{"formula": "β-Ga2O3", "sg": "C2/m", "case": "(100) surface, 6.1 Å film", "xc": "RPBE", "ionization energy [eV]": 6.94}
{"formula": "ZnHg2S2Se", "sg": "P3m1", "case": "neutral vacant selenium site (Va_Se), 24-atom cell, from the pure elements", "xc": "PBEsol", "remark": "doubtful: it includes the strain energy of another functional's geometry", "formation energy [eV]": 1.83}
{"formula": "Cu4NiCo", "sg": "R-3m", "xc": "PBEsol", "lattice constant a [Å]": 3.822, "lattice constant c [Å]": 18.72}
{"formula": "mercury telluride (HgTe)", "case": "film, in (110) orientation,, about 12 Å thick", "xc": "LDA", "electron affinity [eV]": 4.60}